Computed values

* C12H13ClO (Cc, no. 9): r²SCAN+rVV10 minimum carbon–hydrogen bond distance d_min 1.08 Å, first-neighbor distance r(C–C) 1.31 Å, minimum carbon–oxygen bond distance d_min 1.32 Å, minimum carbon–chlorine bond distance d_min 1.74 Å
* C16H12CdN6S4 (P21/c): r²SCAN+rVV10 minimum nitrogen–hydrogen bond distance d_min 1.03 Å, minimum carbon–hydrogen bond distance d_min 1.08 Å, minimum carbon–nitrogen bond distance d_min 1.17 Å, first-neighbor distance r(C–C) 1.35 Å, minimum carbon–sulfur bond distance d_min 1.63 Å, minimum cadmium–nitrogen bond distance d_min 2.30 Å